Computed values

r²SCAN predicts that trigonal calcium palladium phosphide Ca2Pd12P7 [#147] has a R at λ = 450 nm of 42 %, a R at λ = 550 nm of 51 %, a R at λ = 633 nm of 54 % and a R at λ = 650 nm of 54 %. r2SCAN+rVV10 predicts that Ba2PtBi3 [Fmmm] has a R at λ = 450 nm of 44 %, a R at λ = 550 nm of 47 %, a R at λ = 633 nm of 43 % and a R at λ = 650 nm of 41 %. r²SCAN predicts that cubic YScNiPt intermetallic [#216] has a R at λ = 450 nm of 31 %, a R at λ = 550 nm of 45 %, a R at λ = 633 nm of 51 % and a R at λ = 650 nm of 52 %. r²SCAN predicts that Y6GeSi2Se3 [C2/m] has a R at λ = 450 nm of 32 %, a R at λ = 550 nm of 34 %, a R at λ = 633 nm of 38 % and a R at λ = 650 nm of 38 %. r²SCAN gives tetragonal Fe2IrPt intermetallic [#139] a R at λ = 450 nm of 67 %, a R at λ = 550 nm of 67 %, a R at λ = 633 nm of 64 % and a R at λ = 650 nm of 63 %. r²SCAN predicts that tetragonal La3Au2Zn intermetallic [#123] has a R at λ = 450 nm of 54 %, a R at λ = 550 nm of 65 %, a R at λ = 633 nm of 60 % and a R at λ = 650 nm of 60 %. r²SCAN gives tetragonal magnesium platinum germanide MgPt5Ge [#123] a R at λ = 450 nm of 65 %, a R at λ = 550 nm of 61 %, a R at λ = 633 nm of 59 % and a R at λ = 650 nm of 60 %. r²SCAN predicts that Mg4NiGa [I4/mcm] has a R at λ = 450 nm of 66 %, a R at λ = 550 nm of 64 %, a R at λ = 633 nm of 70 % and a R at λ = 650 nm of 71 %.